Simulation summary

1. N at the Σ5 (210)[001] symmetric tilt grain boundary in fcc Ir, one solute atom per 0.83 nm²: r2SCAN meta-GGA (remark: this method missed its lab check) E$_{seg}$,min (from a bulk Ir interstitial site, negative if bound) -1.22 eV